At the hybrid DFT (HSE06) level, tetragonal AgO shows a calculated minimum direct band gap of 1.13 eV.